Sr-doped tetragonal (P42/nmc) Hf0.5Zr0.5O2 with Sr on 3.12% of cation sites and compensating vacancies on 1.56% of O sites, clamped to the polar phase's (111) plane at +1% biaxial strain, in its own lowest orientation, one quasi-random Zr16Hf15SrO63 cell | HSE06 on r2SCAN+rVV10 geometries (remark: the same calculation in r2SCAN+rVV10 missed its lab check) | energy above the polar Pca2_1 film 33.6 meV per formula unit